Calculated properties

an isolated slab with 6 metal-atom layers built from bulk P21/c HfO2 in the (010) orientation (unpassivated) was studied in HSE06 on r²SCAN+rVV10 geometries (remark: not checked against measurements), where its specific surface energy (mean of both faces) equals 1.43 J/m², its excess energy over the monoclinic bulk crystal (space group P21/c) equals 392.3 meV per cation and its abs(E_vac(top face) − E_vac(bottom face)) equals 0.00 eV.